gaseous SbCl(NEtMe), name: chloro(ethylmethylamido)antimony / ωB97M-V//ωB97X-D3(BJ) (remark: not checked against measurements) / AEA: 1.57 eV
amorphous indium gallium oxide with an atomic In:Ga ratio of 1:5, O atom (bonded to 3 Ga; 3.05 Å from the defect) at interstitial H (charge -1; as a hydroxyl; nearest metals Ga at 2.3 Å, Ga at 2.5 Å, Ga at 2.6 Å, Ga at 2.7 Å and Ga at 2.7 Å) / DFT-r2SCAN (remark: not checked against measurements; a learned potential made the glass; metals trap two of the electrons, and in HSE06 such forms are almost never as stable as charge +1; includes a lasting rearrangement of the glass; without the cell's charged background, about 0.2 eV higher per unit of positive charge; with the core hole its sign may differ) / O 1s BE shift (initial state only) vs. mean O BE of the defect-free film: 0.13 eV / O 1s BE shift (initial state only, same atom, defective minus pristine): 0.24 eV
Si diffusion along the coincidence interface of Cu(111) with β-Si3N4(0001), matched at 9:1 surface cells, rotated by 0°, Si3N4 strained by -0.3% and -0.3% / DFT-PBEsol (remark: the same calculation in r2SCAN missed its lab check; an idealized interface; may depend on the cell's width) / change in diffusion activation energy from bulk to boundary (direction of lowest activation energy): -0.03 eV / activation energy in the easiest direction minus the bulk value, plus the segregation energy: -0.29 eV
alpha-Al2O3 [R-3c], Ca on Al's site next to a vacancy of O, charge 0, spin 1/2, about C1 symmetry / PBEsol on HSE06 geometries / total aluminum spin population: 0.52 electrons / total calcium spin population: 0.18 electrons / total oxygen spin population: 0.30 electrons
zircon-type HfSiO4, Y-P pair (Y(Hf)–P(Si)), in its lowest form at each charge / DFT-r2SCAN (remark: its two charges lie on unlike sites or axes; not checked against measurements) / ε(0/2-) − E_v: 5.11 eV / pressure coefficient of the (0/-2) charge transition level with respect to the valence band edge: 23 meV/GPa / pressure coefficient of the (0/-2) transition level relative to the conduction band, as depth below the CBM: 1 meV/GPa
interstitial oxygen in amorphous indium zinc oxide (In:Zn = 5:1), at a site where it rests at charge 0 as a peroxide ion, with O bonded to Zn at 1.98 Å, Zn at 2.05 Å, In at 2.22 Å, and O bonded to Zn at 2.01 Å, In at 2.42 Å, In at 2.44 Å, Fermi level at the conduction band minimum, against ½O2 / DFT-r2SCAN (remark: a learned potential made the glass; not checked against measurements, and a related check on crystals missed; one site in one model; includes a lasting rearrangement of the glass) / formation energy at charge -2: -0.42 eV
the first transition state in the aqueous cleavage of the Sc-N bond of Sc(OH)2(H2O)-NHSc(OH)2(H2O) (a cluster model of ScN) by H2O2 (keeping its O-O bond), 3 further explicit waters, etchant at 1 mol/L, a path on which the metal first binds the new group; at this point: Sc-O forms and H transfer / B3LYP-D4/C-PCM / r(Sc–N_leaving): 2.180 Å / imag. freq. (abs. value): 118 cm^-1 / d(Sc–O) of the forming bond: 2.760 Å / angle between the forming bond and the leaving-group bond: 74 degrees
gas-phase formation of MoO2(SiCl3)I and HI from MoO2I2 and SiHCl3 by silylation / transition-state theory with Eckart tunneling on PBE0-D3(BJ)//ωB97X-D3(BJ) (remark: not checked against measurements) / log₁₀[k_∞(100 °C)/(cm³ molec⁻¹ s⁻¹)]: -35.8 / log₁₀[k_∞(200 °C)/(cm³ molec⁻¹ s⁻¹)]: -31.3 / log₁₀[k_∞(300 °C)/(cm³ molec⁻¹ s⁻¹)]: -28.4 / log₁₀[k_∞(400 °C)/(cm³ molec⁻¹ s⁻¹)]: -26.3
dried a-SiO2 slab with a free OH coverage of 1.4 nm⁻² and strained Si exposed at the surface, C atom (bonded to 3 H and C; 1.1 Å above the adsorbate-free surface's top heavy atom; one of 2 alike) of intact adsorbed SiH2(NEt2)2, coverage 0.69 per nm² / HSE06 ΔSCF on r2SCAN+rVV10 geometries (remark: its lab check passed, but had no case like this; one small patch, and a learned potential made the glass; the surface is metastable, as it has a lower form; at best metastable, as a reacted form is lower) / C 1s BE (vs. E_vac of the adsorbate-free surface, one-point calibration to experiment): 290.71 eV
SiHCl3* dissociation to SiCl3* + H* on the (100) face of Ni-terminated δ-Ni2Si, axes chosen so that b < a < c, carrying 5.7 Cl per nm², 1.05 nm² cell / harmonic transition-state theory on RPBE//rev-vdW-DF2 (remark: may be too fast, as any rise to the separated fragments isn't counted; the reactant is unbound in this method, so this means little) / decadic logarithm of the forward rate coefficient in s⁻¹ at 200 °C: 10.8 / decadic logarithm of the forward rate coefficient in s⁻¹ at 300 °C: 11.2 / decadic logarithm of the forward rate coefficient in s⁻¹ at 400 °C: 11.5
NiSi [Pnma], free-standing 1.11 nm thick (001) film, 16 atomic layers, both faces Si-terminated and cut 0.59 Å above the next Ni layer, with 5.9 O atoms/nm² adsorbed in an ordered layer on the top face / DFT-r2SCAN (remark: not checked against measurements) / adsorption energy per O atom relative to ½ O2 (negative = bound, no ZPE): -3.12 eV
V_O–H complex near the interface of Al2O3 with Ga-terminated GaAs(001), 0.1 Å into the amorphous Al2O3 from interface 1, the upper cation-terminated (001) face of GaAs against Al2O3 / DFT-r2SCAN (remark: one site in one model; includes a wider rearrangement of the stack; a lower structure may be missing; its depth differs with its charge; not checked against measurements) / passivation energy ΔE_pass w.r.t. molecular H2 at E_F − E_VBM = E_g/2 in GaAs (< 0 if exothermic): 0.27 eV